First-principles data

Task: estimate the r²SCAN+U result for Nb2CuSr3O9 (No. 12).
Answer: formation energy per atom -2.96 eV per atom

Q: What does r2SCAN give for Hf2Zr2Al3 (P6/mmm)?
A: The formation energy per atom is -0.46 eV per atom.

Q: What does r2SCAN give for HfSc2YN4 (No. 10)?
A: The formation energy per atom is -2.07 eV per atom.

Task: estimate the r²SCAN+U result for BiCu6O8Br (Fm-3m).
Answer: formation energy per atom -0.90 eV per atom

Task: estimate the r2SCAN result for LaSc2NiIr2Sn3 (Amm2).
Answer: formation energy per atom -0.73 eV per atom

Q: What does r2SCAN give for Ba4Au9In13 (P-6m2)?
A: The formation energy per atom is -0.58 eV per atom.

Q: What does r2SCAN give for Mg6La2Ge3 (No. 189)?
A: The formation energy per atom is -0.49 eV per atom.

Q: What does r2SCAN give for rhombohedral boron carbide?
A: The formation energy per atom is -0.05 eV per atom.
In the lab, B4C (R-3m) shows a formation enthalpy of -71 kJ/mol (298 K).

Q: What does r²SCAN+U give for NbCrAlO6 (No. 102)?
A: The formation energy per atom is -2.75 eV per atom.

Task: estimate the r2SCAN result for AlZr8 (No. 139).
Answer: formation energy per atom -0.09 eV per atom

Task: estimate the r2SCAN result for YPt6In (P4/mmm).
Answer: formation energy per atom -0.75 eV per atom

Task: estimate the r2SCAN result for GaMgSc (No. 194).
Answer: formation energy per atom -0.48 eV per atom

Q: What does r2SCAN give for Sn4Ag3RhSr2 (No. 115)?
A: The formation energy per atom is -0.41 eV per atom.

Q: What does r2SCAN give for Co3VTi4 (No. 47)?
A: The formation energy per atom is -0.28 eV per atom.

Task: estimate the r2SCAN result for Cu6MgCa2 (No. 164).
Answer: formation energy per atom 0.00 eV per atom

Task: estimate the r2SCAN result for AlZnCo2 (No. 123).
Answer: formation energy per atom -0.20 eV per atom